Calculated properties

At the r²SCAN on r²SCAN+rVV10 geometries level, a surface Ta atom (bonded to H and 10 Ta; level with the adsorbate-free surface's top heavy atom; one of 2 alike) beside reacted MgCp2 (split into C10H8Mg (on Ta) and 2 × H (on Ta)) on adsorbate-free Ta (110) facet (surface concentration Γ = 0.81 nm⁻²) (remark: other products may be lower) shows a Bader charge of Ta (ground state) of 0.09 e, a Bader charge of Ta (with the core hole, counting its charge) of -0.62 e and a range of the initial-state Ta 4f7/2 shifts over the like atoms (highest less lowest) of 0.06 eV.